With HISS, we obtain for a Si dangling bond (backed by two O and one Si) with added H near the interface of SiO2 on Si(110) (1.4 Å into the amorphous SiO2 from interface 1) (remark: one site in one model; shallow levels aren't counted; a lower structure may be missing) a stable charge across the gap of Si of 0.00 e.